First-principles data

Ga6ZnCa2 (space group C2/m, monoclinic) by r2SCAN -> plasma frequency 5.46 eV, rms Fermi velocity 8.45 ×10⁵ m/s, resistivity times mean free path 15.0 ×10⁻¹⁶ Ω m², lowest plasma frequency 4.59 eV, highest plasma frequency 5.87 eV, resistivity times mean free path along best axis 13.0 ×10⁻¹⁶ Ω m²
La4As2P (space group Cmcm, orthorhombic) by r2SCAN+rVV10 -> plasma frequency 2.09 eV, rms Fermi velocity 3.08 ×10⁵ m/s, resistivity times mean free path 37.0 ×10⁻¹⁶ Ω m², lowest plasma frequency 1.09 eV, highest plasma frequency 2.57 eV, resistivity times mean free path along best axis 25.2 ×10⁻¹⁶ Ω m²
full-Heusler GaZrCo2 by r2SCAN -> plasma frequency 3.85 eV, rms Fermi velocity 5.67 ×10⁵ m/s, resistivity times mean free path 19.1 ×10⁻¹⁶ Ω m²
Pd5RhHf2 (space group Pbam, orthorhombic) by r2SCAN -> plasma frequency 3.62 eV, rms Fermi velocity 4.28 ×10⁵ m/s, resistivity times mean free path 19.5 ×10⁻¹⁶ Ω m², lowest plasma frequency 3.41 eV, highest plasma frequency 3.78 eV, resistivity times mean free path along best axis 18.3 ×10⁻¹⁶ Ω m²